DFT results

When a neutral cesium vacancy in dicesium uranium hexabromide (#225) (simulation box of 36 atoms) is calculated with HSE06, the theoretical occupied-unoccupied gap is 1.040 eV, the total magnetic moment per cell is 7 Bohr magnetons and the maximum local spin moment is 1.856 Bohr magnetons.
We ran PBEsol on a neutral germanium vacancy (site 2 of 3) in Ge5Si7 (#3) (simulation box of 48 atoms) and found that its theoretical occupied-unoccupied gap is 0.000 eV.
We ran r2SCAN on a neutral gallium vacancy (site 3 of 7) in Ga7NP2As4 (#1) (simulation box of 28 atoms) and found that its theoretical occupied-unoccupied gap is 0.000 eV.
When a chlorine dopant on a sulfur site (next to 1 Cu, 1 Hf and 2 Sc) in ScCuHfS4 (#74) (1 of 16 replaced) is calculated with rVV10, the theoretical occupied-unoccupied gap is 0.000 eV.